Compound, Symmetry, experiment, Functional, Mass per unit volume [g/cc], Decomposition energy (negative if stable) [meV atom⁻¹], Energy of cohesion [eV per atom]
tetragonal MgWO₄, #88, MgWO4 (P2/c): density = 6.89 g/cm³, r²SCAN, 6.90, 111, 6.05